[rigid-ion Morse (force field)] ZnO in P42/mnm: energy difference ΔE with respect to the wurtzite phase = 23.69 meV per atom
[PBE+D3] CdS (cadmium sulfide) in P6̄m2: energy difference ΔE with respect to the wurtzite phase = 305.5 meV per atom
[DFT (LDA)] GaN (gallium nitride) in P6̄m2 (remark: doubtful: it includes the strain energy of another functional's geometry): energy difference ΔE with respect to the wurtzite phase = 949.3 meV per atom
[DFT (LDA)] 4H-zinc sulfide, initial structure: P63mc, variant 2 (remark: doubtful: it includes the strain energy of another functional's geometry): energy difference ΔE with respect to the wurtzite phase = -1.91 meV per atom